According to HSE06 hybrid DFT, Cl2CsGeI (Cm) has a formation energy of -1.2 eV/atom.